{"formula": "amorphous InGaZnO4 (cooled at 3 K/ps)", "case": "Ga atom (neighbours O at 1.90, 1.91, 1.95 and 2.04 Å; H at 1.58 Å; nearest metal Ga at 2.81 Å; 1.58 Å from the defect) at interstitial H (charge -1; as H on metal; nearest metals Ga at 1.6 Å, Zn at 2.0 Å, Zn at 2.4 Å, Ga at 3.1 Å and Zn at 3.1 Å)", "xc": "LAK on r2SCAN geometries", "remark": "such values missed their lab check; a learned potential made the glass; usually not the lowest form at this charge; the sign means little, as η is near 1", "gallium-71 quadrupolar coupling C_Q [MHz]": -27.2, "electric-field-gradient (EFG) asymmetry η": 0.92}